Task: estimate the PBEsol result for NaBiHf2O6 (space group R3) (+2% uniaxial strain along [11-20]).
Answer: static permittivity 32.6

Task: estimate the PBEsol result for LaSeCl (space group Pnma, #62) (remark: doubtful).
Answer: static permittivity 18.2

Q: What does r²SCAN give for SnZnF6 (space group R-3, #148) (+3% biaxial strain in the (0001) plane)?
A: The static permittivity is 5.7.

Task: estimate the AM05 result for antifluorite Li2O (+1.6% biaxial strain in the (110) plane).
Answer: static permittivity 8.0
In the lab, unstrained Li2O (Fm-3m) shows a static permittivity of 8.1 (single crystal, 298 K).

Q: What does r²SCAN give for ordered AgBr0.5Cl0.5 (space group Cmmm, #65) (on the lattice of Na2BrCl)?
A: The static permittivity is 8.1.

Q: What does PBEsol give for GaKF3 (space group P-1, #2)?
A: The static permittivity is 6.5.

Task: estimate the PBEsol result for PbSr4Se5 (space group I4/m, #87).
Answer: static permittivity 21.9

Q: What does PBEsol give for Sn2HfO6 (space group Cm, #8)?
A: The static permittivity is 12.9.

Task: estimate the PBEsol result for VK3O4 (space group I-42m, #121) (-1% biaxial strain in the (001) plane).
Answer: static permittivity 5.9

Task: estimate the PBEsol result for Na2CN2 (space group C2/m, #12).
Answer: static permittivity 6.6

Q: What does PBEsol give for AlAgS2 (space group P3m1, #156)?
A: The static permittivity is 19.7.

Q: What does r²SCAN give for TiF4 (space group Fdd2, #43)?
A: The static permittivity is 10.1.

Q: What does r²SCAN give for Zn4BeSSe4 (space group R3m, #160) (on the lattice of BeCd4SSe4)?
A: The static permittivity is 13.5.

Q: What does PBEsol give for orthorhombic AlYO3 (+2.4% uniaxial strain along [100])?
A: The static permittivity is 17.1.
When unstrained AlYO3 (Pnma) is measured, the static permittivity is 15.7 (at microwave frequency).

Q: What does r2SCAN+D4 give for CdCa2O3 (space group P-3m1, #164)?
A: The static permittivity is 14.5.

Task: estimate the PBEsol result for Mg2SnTl2Te4 (space group C2/m, #12) (remark: doubtful).
Answer: static permittivity 47.0

Task: estimate the PBEsol result for CdScCsBr6 (space group P312, #149).
Answer: static permittivity 7.8

Q: What does r²SCAN give for BeZn2SeTe2 (space group Imm2)?
A: The static permittivity is 9.9.

Task: estimate the PBEsol result for Sc2CuAgSn2S6 (space group Cm) (remark: doubtful).
Answer: static permittivity 40.3

Q: What does PBEsol give for MgRb2CsCl5 (space group Immm, #71)?
A: The static permittivity is 6.9.

Q: What does r²SCAN give for IrNaRb2Cl6 (space group I4/m, #87)?
A: The static permittivity is 6.5.

Q: What does r²SCAN give for MgLu2GeO6 (space group R3)?
A: The static permittivity is 13.4.

Q: What does r²SCAN give for ordered Zr0.75Ti0.25O2 (space group P-43m, #215) (+1.6% biaxial strain in the (001) plane, other dimensions held)?
A: The static permittivity is 31.5.

Q: What does r²SCAN give for zinc-blende GaN (space group F-43m, #216)?
A: The static permittivity is 10.0.
As measured, it has a static permittivity of 9.3 (zincblende).